formula	space group	theory	result
BaSrCdMoO6	R-3, No. 148	DFT-HSE06	calculated direct gap Eg^dir 3.77 eV
RbTaTeO6	P-31c, No. 163	DFT-HSE06	calculated direct gap Eg^dir 4.17 eV; ρ_calc 5.29 g/cm3; E_compound − E_competing phases 70 meV/atom
Cs3PS4	Pnma, No. 62	DFT-HSE06	calculated direct gap Eg^dir 4.02 eV; calculated band gap with SOC 3.99 eV
RuVO2F6	P1, No. 1	DFT-HSE06	calculated direct gap Eg^dir 2.48 eV; calculated band gap with SOC 2.38 eV